Task: estimate the r²SCAN+rVV10 result for Ti<sub>6</sub>Co<sub>5</sub>Ir (Immm) (remark: doubtful: it includes the strain energy of another functional's geometry).
Answer: ΔH<sub>f</sub> -0.54 eV atom⁻¹

Q: What does HSE06 hybrid DFT give for Y<sub>4</sub>BSeS<sub>2</sub> (Imma) (Imma ordering, 62% unlike pairs) (remark: doubtful: it includes the strain energy of another functional's geometry)?
A: The ΔH<sub>f</sub> is -1.70 eV atom⁻¹.

Task: estimate the PET-MAD-S 1.6 (machine-learned potential) result for PbHgZn<sub>2</sub>Te<sub>4</sub> (P3m1).
Answer: ΔH<sub>f</sub> -0.38 eV atom⁻¹

Q: What does MS-B86bl give for TiMn<sub>4</sub>In (F-43m) (remark: doubtful)?
A: The ΔH<sub>f</sub> is 0.08 eV atom⁻¹.